Calculations on the reaction Cl* + H* → HCl(g) (recombinative desorption) with one atom from each of two neighbouring top atoms that aren't dimerised (SiH-Cl and SiH-H) on otherwise H-covered Si(001)-2×1 under +1.5% in-plane strain (surface cell area 2.44 nm²) with transition-state theory on ωB97M-V//r2SCAN+rVV10 (remark: r2SCAN+rVV10 missed its lab check on barriers; a lower path may exist) yield a log10 of the rate constant of crossing the barrier in s⁻¹ (400 °C) of -4.6, a log10 of the rate constant of crossing the barrier in s⁻¹ (600 °C) of -0.6, a log10 of the rate constant of crossing the barrier in s⁻¹ (800 °C) of 1.9 and a log10 of the rate constant of crossing the barrier in s⁻¹ (1000 °C) of 3.7.

With transition-state theory on RPBE//r2SCAN+rVV10, we obtain for the reaction MoO2Cl2 → MoO2Cl* + Cl* (dissociative adsorption) on bare Ge(100) showing the p(2×2) buckled-dimer structure (surface cell area 1.28 nm²) (remark: r2SCAN+rVV10 missed its lab check on barriers) a log10 of the rate constant of crossing the barrier in s⁻¹ (from the adsorbed state, 100 °C) of 8.1, a log10 of the rate constant of crossing the barrier in s⁻¹ (from the adsorbed state, 200 °C) of 9.1, a log10 of the rate constant of crossing the barrier in s⁻¹ (from the adsorbed state, 300 °C) of 9.8 and a log10 of the rate constant of crossing the barrier in s⁻¹ (from the adsorbed state, 400 °C) of 10.2.

Calculations on the reaction O-H* + HfI4 → O-HfI3* + HI (first ligand exchange) on hydroxylated m-HfO2(-111) with 2.3 terminal and 2.3 bridging OH groups per nm² (surface cell area 1.31 nm²) with transition-state theory on ωB97M-V//r2SCAN+rVV10 (remark: r2SCAN+rVV10 missed its lab check on barriers; a higher saddle may lie on the way; a lower path may exist; other bonds change too; the products lie above the transition state) yield a log10 of the rate constant of crossing the barrier in s⁻¹ (from the adsorbed state, 100 °C) of -3.6, a log10 of the rate constant of crossing the barrier in s⁻¹ (from the adsorbed state, 200 °C) of -0.1, a log10 of the rate constant of crossing the barrier in s⁻¹ (from the adsorbed state, 300 °C) of 2.2 and a log10 of the rate constant of crossing the barrier in s⁻¹ (from the adsorbed state, 400 °C) of 3.8.

With transition-state theory on rev-vdW-DF2//r2SCAN+rVV10, we obtain for the reaction SiCl2* → SiCl* + Cl* (decomposition of an adsorbed fragment; the group's Cl moves to a surface Ge atom that is bonded to its site) bridging neighbouring atoms of two dimers in one row (Si and Si) on otherwise clean Si0.5Ge0.5(001)-(2×1) strained to the Si lattice constant (−2.0%) (surface cell area 2.36 nm²) (remark: r2SCAN+rVV10 missed its lab check on barriers; one random arrangement of the alloy; the reference surface relaxed to a lower form) a log10 of the rate constant of crossing the barrier in s⁻¹ (400 °C) of 7.8, a log10 of the rate constant of crossing the barrier in s⁻¹ (600 °C) of 8.9, a log10 of the rate constant of crossing the barrier in s⁻¹ (800 °C) of 9.6 and a log10 of the rate constant of crossing the barrier in s⁻¹ (1000 °C) of 10.1.

With transition-state theory on ωB97M-V//r2SCAN+rVV10 with a CCSD(T) cluster correction, we obtain for the reaction O-H* + SiMe3(NC4H8) → O-SiMe2(NC4H8)* + CH4 (first ligand exchange) on α-cristobalite SiO2(101) with single silanols (one OH per surface Si) at 4.9 per nm² (surface cell area 1.63 nm²) (remark: r2SCAN+rVV10 missed its lab check on barriers) a log10 of the rate constant of crossing the barrier in s⁻¹ (from the adsorbed state, 100 °C) of -15.2, a log10 of the rate constant of crossing the barrier in s⁻¹ (from the adsorbed state, 200 °C) of -9.6, a log10 of the rate constant of crossing the barrier in s⁻¹ (from the adsorbed state, 300 °C) of -5.9 and a log10 of the rate constant of crossing the barrier in s⁻¹ (from the adsorbed state, 400 °C) of -3.3.

Calculations on the etch step *Al + *NH2 + HF(g) + H2O(g) → *Al-F + H2O(g) + NH3(g) (HF turning NH2 into NH3, with H2O as the proton's relay) on AlN(10-10), with one NH2 on each top Al and one H on each top N (0.93 nm² cell) with transition-state theory on HSE06-D3(BJ)//r2SCAN+rVV10 (remark: not checked against measurements) yield a log10 of the rate constant of crossing the barrier in s⁻¹ (from an intermediate, 25 °C) of 5.2, a log10 of the rate constant of crossing the barrier in s⁻¹ (from an intermediate, 250 °C) of 8.5 and a log10 of the rate constant of crossing the barrier in s⁻¹ (from an intermediate, 600 °C) of 10.2.

With transition-state theory on rev-vdW-DF2//r2SCAN+rVV10, we obtain for the reaction SiH3CH3(g) → SiH2CH3* + H* (dissociative adsorption) at the two atoms of one dimer (bare Ge and bare Ge) on clean, fully strained Si0.75Ge0.25(001)-2×1, lattice-matched in plane to Si (strain −1.0%) (surface cell area 2.36 nm²) (remark: r2SCAN+rVV10 missed its lab check on barriers; one random arrangement of the alloy) a log10 of the rate constant of crossing the barrier in s⁻¹ (from the adsorbed state, 800 °C) of 9.1 and a log10 of the rate constant of crossing the barrier in s⁻¹ (from the adsorbed state, 1000 °C) of 9.6.

With transition-state theory on rev-vdW-DF2//r2SCAN+rVV10, we obtain for the reaction O-H* + O-Hf(NEtMe)3* → (O)2Hf(NEtMe)2* + HNEtMe (later ligand exchange; following O-H* + Hf(NEtMe)4 → O-Hf(NEtMe)3* + HNEtMe; the grafted Hf is bonded to two O of the surface) on amorphous InGaZnO4 with an areal OH density of 6.9 groups/nm² (surface cell area 1.16 nm²) (remark: r2SCAN+rVV10 missed its lab check on barriers; a higher saddle may lie on the way; may be largely strain; one patch of a glass that a learned potential made; the products lie above the transition state) a log10 of the rate constant of crossing the barrier in s⁻¹ (from the start of the path, 100 °C) of 9.0, a log10 of the rate constant of crossing the barrier in s⁻¹ (from the start of the path, 200 °C) of 9.8, a log10 of the rate constant of crossing the barrier in s⁻¹ (from the start of the path, 300 °C) of 10.3 and a log10 of the rate constant of crossing the barrier in s⁻¹ (from the start of the path, 400 °C) of 10.6.

With transition-state theory on ωB97M-V//r2SCAN+rVV10, we obtain for the reaction O-H* + MoO2Cl2 → O-MoO2Cl* + HCl (first ligand exchange) on hydroxylated (001) surface of anatase TiO2, bearing 4.7 terminal OH groups per square nanometre (surface cell area 1.28 nm²) (remark: r2SCAN+rVV10 missed its lab check on barriers; a more strongly bound state lies off this path; the products lie above the transition state) a log10 of the rate constant of crossing the barrier in s⁻¹ (from the adsorbed state, 100 °C) of 5.1, a log10 of the rate constant of crossing the barrier in s⁻¹ (from the adsorbed state, 200 °C) of 6.6, a log10 of the rate constant of crossing the barrier in s⁻¹ (from the adsorbed state, 300 °C) of 7.6 and a log10 of the rate constant of crossing the barrier in s⁻¹ (from the adsorbed state, 400 °C) of 8.3.

Calculations on the reaction SiCl4(g) → SiCl3* + Cl* (dissociative adsorption) at two neighbouring atoms of a step's edge (bare Si and bare Si) on otherwise H-covered 4H-SiC(000-1) with bilayer steps (2.62 nm² cell) with transition-state theory on HSE06-D3(BJ)//r2SCAN+rVV10 (remark: r2SCAN+rVV10 missed its lab check on barriers; a spin crossing wasn't calculated; its electronic state is in doubt) yield a log10 of the rate constant of crossing the barrier in s⁻¹ (from the adsorbed state, 1100 °C) of 11.1, a log10 of the rate constant of crossing the barrier in s⁻¹ (from the adsorbed state, 1350 °C) of 11.3 and a log10 of the rate constant of crossing the barrier in s⁻¹ (from the adsorbed state, 1600 °C) of 11.5.

With transition-state theory on HSE06-D3(BJ)//r2SCAN+rVV10, we obtain for the etch step (*N)2(*NH)Si(OH) + HF(g) + H2O(g) → (*N)2(*NH)SiF + H2O(g) + H2O(g) (HF replacing OH, with H2O as the proton's relay) on (0001)-oriented β-Si3N4 covered by NH2 and NH species at respective areal densities of 6.0 and 6.0 per nm² (1.50 nm² supercell) (remark: r2SCAN+rVV10 missed its lab check on barriers; a higher saddle may lie on the way) a log10 of the rate constant of crossing the barrier in s⁻¹ (from the adsorbed state, 25 °C) of -18.4, a log10 of the rate constant of crossing the barrier in s⁻¹ (from the adsorbed state, 250 °C) of -5.7 and a log10 of the rate constant of crossing the barrier in s⁻¹ (from the adsorbed state, 600 °C) of 1.1.

Calculations on the ligand transfer F* + Al(CH3)3 → CH3* + AlF(CH3)2, which hands CH3 to a top Al atom (originally bonded to 5 F) on (11-20) surface of α-AlF3 (surface unit cell of 1.39 nm²) with transition-state theory on rev-vdW-DF2//r2SCAN+rVV10 (remark: r2SCAN+rVV10 missed its lab check on barriers; a higher saddle may lie on the way; the products lie above the transition state) yield a log10 of the rate constant of crossing the barrier in s⁻¹ (from the adsorbed state, 150 °C) of 10.7, a log10 of the rate constant of crossing the barrier in s⁻¹ (from the adsorbed state, 250 °C) of 11.2 and a log10 of the rate constant of crossing the barrier in s⁻¹ (from the adsorbed state, 350 °C) of 11.5.

Calculations on the etch step *NiCl + *Cl → NiCl2(g) (the Ni is an adatom, and takes Cl from the terrace) on NiAl(110) with 4.3 Cl per nm² on its terrace (surface unit cell of 0.92 nm²) with transition-state theory on RPBE//r2SCAN+rVV10 (remark: not checked against measurements; its electronic state is in doubt; the products lie above the transition state) yield a log10 of the rate constant of crossing the barrier in s⁻¹ (from the start of the path, 25 °C) of 7.5, a log10 of the rate constant of crossing the barrier in s⁻¹ (from the start of the path, 250 °C) of 9.5 and a log10 of the rate constant of crossing the barrier in s⁻¹ (from the start of the path, 600 °C) of 10.5.

Calculations on the reaction PH3(g) → PH2* + H* (dissociative adsorption) at the two atoms of one dimer (bare Si and bare Si) on clean Si(001)-(2×1) with a single substitutional P in the top layer, at the nearest equivalent site not directly bonded to the reaction site (surface cell area 2.36 nm²) with transition-state theory on HSE06-D3(BJ)//r2SCAN+rVV10 (remark: r2SCAN+rVV10 missed its lab check on barriers; the adsorbed state is at another site) yield a log10 of the rate constant of crossing the barrier in s⁻¹ (from the adsorbed state, 400 °C) of 6.9, a log10 of the rate constant of crossing the barrier in s⁻¹ (from the adsorbed state, 600 °C) of 8.2, a log10 of the rate constant of crossing the barrier in s⁻¹ (from the adsorbed state, 800 °C) of 9.0 and a log10 of the rate constant of crossing the barrier in s⁻¹ (from the adsorbed state, 1000 °C) of 9.5.

Calculations on the ligand transfer Cl* + Hacac → acac* + HCl, which hands acac to a top Cu atom (originally bonded to 3 Cl) on CuCl(110) (1.60 nm² cell) with transition-state theory on r2SCAN+rVV10 (remark: this method missed its lab check on barriers; a lower path may exist; the products lie above the transition state; the whole slab distorted, so it may not be the real surface) yield a log10 of the rate constant of crossing the barrier in s⁻¹ (from the adsorbed state, 150 °C) of -2.5, a log10 of the rate constant of crossing the barrier in s⁻¹ (from the adsorbed state, 250 °C) of 0.8 and a log10 of the rate constant of crossing the barrier in s⁻¹ (from the adsorbed state, 350 °C) of 3.0.

With transition-state theory on ωB97M-V//r2SCAN+rVV10, we obtain for the reaction O-InMe2* + H2O → O-InMe(OH)* + CH4 (co-reactant's ligand exchange; following O-H* + InMe3 → O-InMe2* + CH4; the grafted In is bonded to one O and one OH of the surface) on hydroxylated rutile SnO2(110), with 4.7 terminal OH and 4.7 bridging OH per nm² (1.29 nm² cell) (remark: r2SCAN+rVV10 missed its lab check on barriers; a lower path may exist; sensitive to the slab's thickness) a log10 of the rate constant of crossing the barrier in s⁻¹ (from the adsorbed state, 300 °C) of 3.7 and a log10 of the rate constant of crossing the barrier in s⁻¹ (from the adsorbed state, 400 °C) of 5.1.